Compound; Space group; Case; Method; Result
VZr; Pm-3m; -1.2% uniaxial strain along [001]; GGA-PBEsol; "largest on-site spin moment 1.637 Bohr magnetons; elastic strain energy 0.683 meV/atom; uniaxial tensile stress (negative in compression) -0.975 GPa"
Mo2PS2; R-3m; -; r2SCAN+rVV10; near-Fermi-level density of states (DOS, window half-width ≈ 0.2 eV) 0.533 states/eV per atom